First-principles data

Within HSE06+D3, Bi2NiSc2 [R3m] is found to have a volume per atom of 21.6 A^3/atom.